Se$_3$TeVZr [#156] by rVV10 → cell volume per atom 25.0 Å³ per atom
Sb4Se3 [R-3m], at 2 GPa by HSE06+D3(BJ) → cell volume per atom 25.5 Å³ per atom
AuBiO2 [C2/m] by hybrid DFT (HSE06) → cell volume per atom 18.5 Å³ per atom
AgGaP$_2$S$_6$ [#5] by rVV10 → cell volume per atom 21.3 Å³ per atom